Q: What does r²SCAN give for Si incorporated on the Zn sublattice in GaInZnO<sub>4</sub> (space group R3m, no. 160) (ordered structure, +2 charge state)?
A: The d_Si–O (3 nearest O) is 1.67 Å, the force constant k of the Si–O stretch (3 nearest O atoms) is 18.2 eV/Å², the 4th shortest Si–O interatomic distance is 1.67 Å, the Si–O stretching force constant for the 4th nearest O atom is 16.9 eV/Å², the 5th shortest Si–O interatomic distance is 2.67 Å and the Si–O stretching force constant for the 5th nearest O atom is -2.0 eV/Å².